{"formula": "VPd3Au12", "sg": "P4/mmm", "case": "neutral vanadium antisite on the Au site (site 2 of 5), 32-atom host supercell, chemical potentials taken from the elemental phases", "xc": "SevenNet-0 (machine-learned potential)", "defect formation enthalpy ΔH_f [eV]": 0.0}
{"formula": "In5AlPSb5", "sg": "P1", "case": "neutral P-on-Sb antisite (site 2 of 5), 36-atom cell, from the pure elements", "xc": "PBEsol+D3(BJ)", "remark": "doubtful: it includes the strain energy of another functional's geometry", "defect formation enthalpy ΔH_f [eV]": 0.1}
{"formula": "Ca4Mg3H14", "sg": "P31m", "case": "neutral Mg-site vacancy, 63-atom host supercell, chemical potentials taken from the elemental phases", "xc": "rSCAN", "remark": "doubtful: it includes the strain energy of another functional's geometry", "defect formation enthalpy ΔH_f [eV]": 2.8}
{"formula": "Cd4Hg2Se5Te", "sg": "Cm", "case": "neutral Se-site vacancy (site 3 of 5), 36-atom host supercell, chemical potentials taken from the elemental phases", "xc": "MACE-MPA-0 (machine-learned potential)", "defect formation enthalpy ΔH_f [eV]": 1.7}
{"formula": "CdS", "sg": "P1", "case": "neutral S-site vacancy (site 2 of 6), cadmium-rich, 36 atoms/cell", "xc": "rev-vdW-DF2", "remark": "doubtful: it includes the strain energy of another functional's geometry", "defect formation enthalpy ΔH_f [eV]": 0.8}
{"formula": "Zr2O", "sg": "P-3m1", "case": "neutral O vacancy, 27-atom cell, O-rich", "xc": "PBEsol", "defect formation enthalpy ΔH_f [eV]": 5.3}
{"formula": "Sc6Ir5Pt", "sg": "Cmmm", "case": "neutral Sc antisite on the Ir site (site 3 of 3), 36-atom host supercell, chemical potentials taken from the elemental phases", "xc": "PBEsol", "defect formation enthalpy ΔH_f [eV]": 2.2}
{"formula": "SrPd6Si4", "sg": "P-6m2", "case": "neutral O interstitial, 33-atom host supercell, chemical potentials taken from the elemental phases", "xc": "PBEsol", "defect formation enthalpy ΔH_f [eV]": -1.9}
{"formula": "ordered Ga0.375Al0.625P0.125As0.875", "sg": "Pm", "case": "neutral native Ga interstitial, 32-atom host supercell, chemical potentials taken from the elemental phases", "xc": "PBEsol", "defect formation enthalpy ΔH_f [eV]": 2.6}
{"formula": "Ti2Pt3S5Se5", "sg": "P3m1", "case": "neutral S-on-Ti antisite (next to 6 S), 45-atom cell, from the pure elements", "xc": "r2SCAN+D3(BJ)", "defect formation enthalpy ΔH_f [eV]": 5.7}
{"formula": "ScHf3Ir12", "sg": "P4/mmm", "case": "neutral Hf-site vacancy (site 2 of 2), 32-atom host supercell, chemical potentials taken from the elemental phases", "xc": "PBEsol", "defect formation enthalpy ΔH_f [eV]": 6.0}
{"formula": "Hf2Ta2C3", "sg": "R3m", "case": "neutral Ta antisite on the Hf site (3-fold site), 28-atom host supercell, chemical potentials taken from the elemental phases", "xc": "r2SCAN+SOC", "remark": "doubtful: it includes the strain energy of another functional's geometry", "defect formation enthalpy ΔH_f [eV]": 0.4}
{"formula": "HfPt4Se10", "sg": "P-3m1", "case": "neutral Pt interstitial, 45-atom cell, from the pure elements", "xc": "HSE06+D3(BJ)", "remark": "doubtful: it includes the strain energy of another functional's geometry", "defect formation enthalpy ΔH_f [eV]": 0.6}
{"formula": "LaPd9In2", "sg": "P4/mmm", "case": "neutral Pd vacancy (site 2 of 4), 24-atom cell, from the pure elements", "xc": "PBEsol", "defect formation enthalpy ΔH_f [eV]": 1.3}
{"formula": "BaLaTi2O6", "sg": "P4/mmm", "case": "neutral N interstitial, 30-atom cell, from the pure elements", "xc": "r2SCAN", "defect formation enthalpy ΔH_f [eV]": 2.8}
{"formula": "HgTl2F2", "sg": "I4/mmm", "case": "neutral Hg antisite on the Tl site, 25-atom host supercell, chemical potentials taken from the elemental phases", "xc": "PET-OMat-S (machine-learned potential)", "defect formation enthalpy ΔH_f [eV]": 1.7}
{"formula": "K2TiS3", "sg": "C2/c", "case": "neutral S-site vacancy (3-fold site), 24-atom host supercell, chemical potentials taken from the elemental phases", "xc": "PBEsol", "defect formation enthalpy ΔH_f [eV]": 2.8}
{"formula": "AgSeO3", "case": "neutral O-site vacancy (3-fold site) in a sheet, 20-atom host supercell, chemical potentials taken from the elemental phases", "xc": "HSE06", "remark": "doubtful: it includes the strain energy of another functional's geometry", "defect formation enthalpy ΔH_f [eV]": -1.5}
{"formula": "Ta2W2S7Te", "sg": "P1", "case": "neutral W vacancy (5-fold site), 24-atom cell, from the pure elements", "xc": "r2SCAN", "remark": "doubtful: it includes the strain energy of another functional's geometry", "defect formation enthalpy ΔH_f [eV]": 3.4}
{"formula": "PdAu2In", "sg": "I-4m2", "case": "neutral Au vacancy (site 2 of 2), 32-atom cell, from the pure elements", "xc": "HSE06", "remark": "doubtful: it includes the strain energy of another functional's geometry", "defect formation enthalpy ΔH_f [eV]": 0.5}
{"formula": "Ti3Nb2CN4", "sg": "I4mm", "case": "neutral Ti-site vacancy (site 3 of 3), 50-atom host supercell, chemical potentials taken from the elemental phases", "xc": "r2SCAN", "remark": "doubtful", "defect formation enthalpy ΔH_f [eV]": 2.7}
{"formula": "CdGa2SiO6", "sg": "P-3m1", "case": "neutral Cd-site vacancy, 40-atom host supercell, chemical potentials taken from the elemental phases", "xc": "optB88-vdW", "remark": "doubtful: it includes the strain energy of another functional's geometry", "defect formation enthalpy ΔH_f [eV]": 3.9}
{"formula": "PdSbF6", "sg": "Fm-3m", "case": "neutral Sb-site vacancy, 32-atom host supercell, chemical potentials taken from the elemental phases", "xc": "r2SCAN", "remark": "doubtful", "defect formation enthalpy ΔH_f [eV]": 7.0}
{"formula": "Si3C2Ge", "sg": "P-4m2", "case": "neutral C interstitial, 48-atom cell, from the pure elements", "xc": "PBEsol", "remark": "doubtful", "defect formation enthalpy ΔH_f [eV]": 2.4}